First-principles data

Calculations on H8TiP2F6 (space group P-3m1) with SevenNet-l3i5+D3(BJ) (machine-learned potential) yield an isotropic shear modulus μ (Hill approximation) of 8.69 GPa, a Young's modulus (Voigt–Reuss–Hill average) of 23.64 GPa, a second-order elastic constant C11 of 40.50 GPa, a second-order elastic constant C12 of 28.51 GPa, a second-order elastic constant C13 of 19.89 GPa and a second-order elastic constant C33 of 38.24 GPa.

With MACE-MPA-0 (machine-learned potential), we obtain for ordered Mo0.5W0.5Si2 (space group P4/nmm, no. 129) an isotropic shear modulus μ (Hill approximation) of 189.0 GPa, a Young's modulus (Voigt–Reuss–Hill average) of 461.8 GPa, a second-order elastic constant C11 of 518.4 GPa, a second-order elastic constant C12 of 188.5 GPa, a second-order elastic constant C13 of 127.5 GPa and a second-order elastic constant C33 of 566.6 GPa.

Calculations on MgCd2Sn2Te5 (space group R-3m, no. 166) with SevenNet-l3i5 (machine-learned potential) yield an isotropic shear modulus μ (Hill approximation) of 14.49 GPa, a Young's modulus (Voigt–Reuss–Hill average) of 39.04 GPa, a second-order elastic constant C11 of 63.67 GPa, a second-order elastic constant C12 of 32.12 GPa, a second-order elastic constant C13 of 32.12 GPa and a second-order elastic constant C33 of 63.88 GPa.

With PET-OMat-S (machine-learned potential), we obtain for Co3Ag4Cu (space group P2/m, no. 10) an isotropic shear modulus μ (Hill approximation) of 31.71 GPa, a Young's modulus (Voigt–Reuss–Hill average) of 87.20 GPa, a Hill-averaged Poisson ratio of 0.375, a vL (polycrystal) of 4.079 km s⁻¹, a polycrystalline transverse sound velocity of 1.824 km s⁻¹ and a θD from elastic constants of 250.5 K.

Calculations on ordered ZnSe0.25Te0.75 (space group Cmmm, no. 65) with PET-MAD-S 1.6 (machine-learned potential) yield an isotropic shear modulus μ (Hill approximation) of 32.88 GPa, a Young's modulus (Voigt–Reuss–Hill average) of 83.72 GPa, a Hill-averaged Poisson ratio of 0.273, a vL (polycrystal) of 3.958 km s⁻¹, a polycrystalline transverse sound velocity of 2.211 km s⁻¹ and a θD from elastic constants of 260.2 K.

Calculations on Zr2PtS2Se4 (space group P3m1) with rVV10 yield an isotropic shear modulus μ (Hill approximation) of 23.90 GPa, a Young's modulus (Voigt–Reuss–Hill average) of 59.63 GPa, a second-order elastic constant C11 of 123.2 GPa, a second-order elastic constant C12 of 31.48 GPa, a second-order elastic constant C13 of 15.62 GPa and a second-order elastic constant C33 of 39.80 GPa.

With MACE-MPA-0 (machine-learned potential), we obtain for W2Ir3Ru3 (space group P-3m1) (on the lattice of Nb2Ir3Ru3) an isotropic shear modulus μ (Hill approximation) of 179.4 GPa, a Young's modulus (Voigt–Reuss–Hill average) of 455.3 GPa, a second-order elastic constant C11 of 601.5 GPa, a second-order elastic constant C12 of 196.1 GPa, a second-order elastic constant C13 of 193.1 GPa and a second-order elastic constant C33 of 583.1 GPa.

With MACE-MPA-0 (machine-learned potential), we obtain for Ti5Ge3Se (space group P63/mcm, no. 193) an isotropic shear modulus μ (Hill approximation) of 75.65 GPa, a Young's modulus (Voigt–Reuss–Hill average) of 195.2 GPa, a second-order elastic constant C11 of 271.6 GPa, a second-order elastic constant C12 of 112.1 GPa, a second-order elastic constant C13 of 102.2 GPa and a second-order elastic constant C33 of 226.8 GPa.

Calculations on IrAu5 (space group C2/m, no. 12) with PET-OMat-S (machine-learned potential) yield an isotropic shear modulus μ (Hill approximation) of 22.78 GPa, a Young's modulus (Voigt–Reuss–Hill average) of 65.16 GPa, a Hill-averaged Poisson ratio of 0.430, a vL (polycrystal) of 3.148 km s⁻¹, a polycrystalline transverse sound velocity of 1.100 km s⁻¹ and a θD from elastic constants of 143.9 K.

With PET-OMat-S (machine-learned potential), we obtain for SrY4Te5 (space group R-3m, no. 166) an isotropic shear modulus μ (Hill approximation) of 19.86 GPa, a Young's modulus (Voigt–Reuss–Hill average) of 52.84 GPa, a second-order elastic constant C11 of 78.58 GPa, a second-order elastic constant C12 of 32.45 GPa, a second-order elastic constant C13 of 45.03 GPa and a second-order elastic constant C33 of 65.55 GPa.

Calculations on V8W (space group I4/mmm, no. 139) with PET-OMAD-S (machine-learned potential) yield an isotropic shear modulus μ (Hill approximation) of 16.83 GPa, a Young's modulus (Voigt–Reuss–Hill average) of 48.94 GPa, a second-order elastic constant C11 of 236.2 GPa, a second-order elastic constant C12 of 146.0 GPa, a second-order elastic constant C13 of 144.0 GPa and a second-order elastic constant C33 of 242.3 GPa.

With MACE-MPA-0 (machine-learned potential), we obtain for Ti2TaFe (space group P4/mmm, no. 123) an isotropic shear modulus μ (Hill approximation) of 38.70 GPa, a Young's modulus (Voigt–Reuss–Hill average) of 107.2 GPa, a second-order elastic constant C11 of 232.8 GPa, a second-order elastic constant C12 of 108.6 GPa, a second-order elastic constant C13 of 132.3 GPa and a second-order elastic constant C33 of 194.4 GPa.